Calculated properties

r2SCAN+rVV10 predicts that CdPb$_{2}$S$_{6}$U (space group R3) has a Cd-site V$_{zz}$ of 2.86 ×10²¹ V/m², a Cd-site field-gradient asymmetry parameter of 0.00, a U-site V$_{zz}$ of 4.95 ×10²¹ V/m² and a U-site field-gradient asymmetry parameter of 0.00.
DFT (r2SCAN) predicts that Ca$_{2}$GaNiRh (space group Imm2) has a Ca-site V$_{zz}$ of -2.78 ×10²¹ V/m², a Ca-site field-gradient asymmetry parameter of 0.67, an abs(C$_{Q}$) for Ca of 2.74 MHz, a highest-frequency Ca NQR line of 0.560 MHz, a Ni-site V$_{zz}$ of -5.89 ×10²¹ V/m² and a Ni-site field-gradient asymmetry parameter of 0.32.
r2SCAN+rVV10 gives As$_{2}$Ba$_{4}$S (space group I$\bar{4}$2d) a Ba-site V$_{zz}$ of -6.96 ×10²¹ V/m², a Ba-site field-gradient asymmetry parameter of 0.35, an abs(C$_{Q}$) for Ba of 39.7 MHz, a highest-frequency Ba NQR line of 20.3 MHz, an As-site V$_{zz}$ of 3.98 ×10²¹ V/m² and an As-site field-gradient asymmetry parameter of 0.75.
r2SCAN+rVV10 gives Br$_{4}$GaIn (space group P2/c) a Ga-site V$_{zz}$ of -1.02 ×10²¹ V/m², a Ga-site field-gradient asymmetry parameter of 0.74, an abs(C$_{Q}$) for Ga of 4.23 MHz and a highest-frequency Ga NQR line of 2.30 MHz.
DFT (r2SCAN) gives BaCu$_{2}$GeS$_{3}$Se (space group P1) a Ba-site V$_{zz}$ of 5.72 ×10²¹ V/m², a Ba-site field-gradient asymmetry parameter of 0.53, an abs(C$_{Q}$) for Ba of 32.7 MHz, a highest-frequency Ba NQR line of 17.1 MHz, a Ge-site V$_{zz}$ of 1.12 ×10²¹ V/m² and a Ge-site field-gradient asymmetry parameter of 0.57.
DFT (r2SCAN) gives SrRhPdSnSb (space group P4/nmm) a Sb-site V$_{zz}$ of -1.91 ×10²¹ V/m², a Sb-site field-gradient asymmetry parameter of 0.00, an abs(C$_{Q}$) for Sb of 25.1 MHz and a highest-frequency Sb NQR line of 7.54 MHz.
DFT (r2SCAN) gives AlCaPdZn (space group R3m) a Ca-site V$_{zz}$ of -3.07 ×10²¹ V/m², a Ca-site field-gradient asymmetry parameter of 0.00, an abs(C$_{Q}$) for Ca of 3.03 MHz, a highest-frequency Ca NQR line of 0.648 MHz, a Pd-site V$_{zz}$ of 9.02 ×10²¹ V/m² and a Pd-site field-gradient asymmetry parameter of 0.00.
DFT (r2SCAN) gives NaBa2AmO6 (space group Fm-3m) a Na-site V$_{zz}$ of 0.00 ×10²¹ V/m², a Ba-site V$_{zz}$ of 0.00 ×10²¹ V/m², an Am-site V$_{zz}$ of 0.00 ×10²¹ V/m², an O-site V$_{zz}$ of 5.03 ×10²¹ V/m², an O-site field-gradient asymmetry parameter of 0.00 and an abs(C$_{Q}$) for O of 3.12 MHz.
r2SCAN+U predicts that CuMgPtO4 (space group Imma) has a Cu-site V$_{zz}$ of -23.2 ×10²¹ V/m², a Cu-site field-gradient asymmetry parameter of 0.10, an abs(C$_{Q}$) for Cu of 124 MHz, a highest-frequency Cu NQR line of 61.9 MHz, a Mg-site V$_{zz}$ of 0.86 ×10²¹ V/m² and a Mg-site field-gradient asymmetry parameter of 0.17.
r2SCAN+rVV10 predicts that Br$_{5}$Nb (space group P$\bar{1}$) has a Nb-site V$_{zz}$ of -7.85 ×10²¹ V/m², a Nb-site field-gradient asymmetry parameter of 0.50, an abs(C$_{Q}$) for Nb of 60.7 MHz and a highest-frequency Nb NQR line of 9.91 MHz.
DFT (r2SCAN) predicts that PtTl$_{2}$ (space group I4/mcm) has a Tl-site V$_{zz}$ of -29.4 ×10²¹ V/m² and a Tl-site field-gradient asymmetry parameter of 0.33.
DFT (r2SCAN) predicts that Cu$_{3}$K$_{2}$P$_{2}$Rb (space group R$\bar{3}$m) has a Rb-site V$_{zz}$ of -3.64 ×10²¹ V/m², a Rb-site field-gradient asymmetry parameter of 0.00, an abs(C$_{Q}$) for Rb of 11.8 MHz, a highest-frequency Rb NQR line of 5.88 MHz, a K-site V$_{zz}$ of 0.85 ×10²¹ V/m² and a K-site field-gradient asymmetry parameter of 0.00.
r2SCAN+rVV10 gives ISe$_{2}$Tl$_{5}$ (space group I4/mcm) a Se-site V$_{zz}$ of 4.14 ×10²¹ V/m², a Se-site field-gradient asymmetry parameter of 0.05, an I-site V$_{zz}$ of 6.27 ×10²¹ V/m², an I-site field-gradient asymmetry parameter of 0.00, an abs(C$_{Q}$) for I of 104 MHz and a highest-frequency I NQR line of 31.3 MHz.
DFT (r2SCAN) predicts that AgGa$_{2}$Ni$_{2}$ (space group P4/mbm) has a Ni-site V$_{zz}$ of 0.42 ×10²¹ V/m², a Ni-site field-gradient asymmetry parameter of 0.59, an abs(C$_{Q}$) for Ni of 1.65 MHz, a highest-frequency Ni NQR line of 0.871 MHz, an Ag-site V$_{zz}$ of 4.13 ×10²¹ V/m² and an Ag-site field-gradient asymmetry parameter of 0.00.
DFT (r2SCAN) predicts that BiCa$_{2}$IrN (space group P4/mmm) has a Ca-site V$_{zz}$ of -1.17 ×10²¹ V/m², a Ca-site field-gradient asymmetry parameter of 0.32, an abs(C$_{Q}$) for Ca of 1.15 MHz, a highest-frequency Ca NQR line of 0.244 MHz, a Bi-site V$_{zz}$ of 45.2 ×10²¹ V/m² and a Bi-site field-gradient asymmetry parameter of 0.00.
DFT (r2SCAN) gives F$_{6}$LiNaTc (space group P$\bar{3}$1c) a F-site V$_{zz}$ of 10.3 ×10²¹ V/m² and a F-site field-gradient asymmetry parameter of 0.24.